Q: What does rev-vdW-DF2 give for Si2Cl6 adsorbed on bare TiN(100) (coverage 0.86 per nm², intact) (remark: partly dissociated, with a bond stretched by over 18%)?
A: The length of the shortest adsorbate-to-surface Cl-Ti bond is 2.44 Å.

Q: What does r2SCAN+rVV10 give for atomic Cl adsorbed on chlorinated rutile TiO2(110), with 2.6 terminal Cl and 2.6 bridging Cl per nm² (coverage of 0.87 × 10¹⁴ cm⁻²) (remark: a bond of the surface opens)?
A: The length of the shortest adsorbate-to-surface Cl-Ti bond is 2.39 Å.